{"compound": "F6NaRh", "space_group": "Fm-3m, no. 225", "method": "PBEsol", "net magnetic moment μ [μB/atom]": 0.2}
{"compound": "La2CoPtGe4", "space_group": "Amm2", "system": "(110) surface, 7.6 Å film", "method": "r²SCAN", "remark": "doubtful", "net magnetic moment μ [μB/atom]": 0.0}
{"compound": "CClGd2", "space_group": "R-3m, no. 166", "method": "PBEsol+SOC", "net magnetic moment μ [μB/atom]": 3.5}
{"compound": "As2CrCuSr", "space_group": "I-4m2, no. 119", "method": "WC", "net magnetic moment μ [μB/atom]": 0.6}
{"compound": "SrCuMnGe2", "space_group": "I-4m2", "system": "(100) surface, 6.3 Å film", "method": "r²SCAN", "net magnetic moment μ [μB/atom]": 0.7}
{"compound": "FePdZr2", "space_group": "P4/mmm, no. 123", "method": "r²SCAN", "net magnetic moment μ [μB/atom]": 0.2}
{"compound": "(001) lacunar spinel GaSe8V4 surface", "space_group": "F-43m, no. 216", "system": "10.0 Å thick film", "method": "r²SCAN", "net magnetic moment μ [μB/atom]": 0.5}
{"compound": "Co2Pd2Ni5", "space_group": "C2/m", "system": "(100) surface, 10.2 Å film", "method": "r²SCAN", "net magnetic moment μ [μB/atom]": 0.9}